Calculated properties

## Ta(CH$_3$O)$_3$* → Ta(CH$_3$O)$_2$* + CH$_3$O* on Si-terminated TaSi$_2$(10$\bar{1}$2)
RPBE//rev-vdW-DF2 results
remark: this method puts whole depositions too far uphill; the surface itself rearranges
surface reaction energy ΔE, each adsorbate in its own cell: -0.54 eV